Calculated properties

Ac2Ge2O7 (P-1), temperature: 300 by Boltzmann equation in r2SCAN -> mean fractional phonon linewidth at T = 300 K from r²SCAN Boltzmann transport calculations 2.61 %, off-diagonal share of the lattice thermal conductivity at 300 K from r2SCAN Boltzmann transport 27.51 %